{"formula": "Ir1 Nb1", "sg": "P4/mmm", "case": "Na_Ir, 1 out of 16", "xc": "hybrid DFT (HSE06)", "energy of substitution [eV]": 3.58}
{"formula": "I4 In1 Rb2 Tl1", "sg": "P2/m", "case": "Te_I (next to 2 In, 3 Rb and 1 Tl), 1 out of 16", "xc": "PET-OMat-S (machine-learned potential)", "energy of substitution [eV]": 1.55}
{"formula": "Ca2SnO4", "sg": "Pbam", "case": "Nb substituting for Sn, 1 in 4", "xc": "DFT (PBEsol)", "energy of substitution [eV]": -2.42}
{"formula": "Ba1 Cu1", "sg": "R-3m", "case": "La_Ba, 1 out of 14", "xc": "BEEF-vdW", "remark": "doubtful: it includes the strain energy of another functional's geometry", "energy of substitution [eV]": 0.30}